DFT results

Crystal  Case  Functional  Remark  Lowest harmonic frequency in the band [1/cm]  Maximum harmonic wavenumber among the band's modes [1/cm]  Harmonic infrared absorption frequency for surface-normal polarisation [1/cm]  Harmonic vibrational frequency (E ∥ surface) [1/cm]
Q³ α-cristobalite SiO<sub>2</sub>(101) surface (4.9 SiOH nm⁻²)  band of the O-H stretch of weakly hydrogen-bonded OH bonded to Si (3 modes per cell) at the reacting site before the step O-HfBr3* + H2O → O-HfBr2(OH)* + HBr (earlier: HfBr4 binds at O-H and loses Br as HBr), cell area 1.6 nm²  r2SCAN+rVV10  such values missed their lab check in r2SCAN+rVV10  3755  3779  3757  3764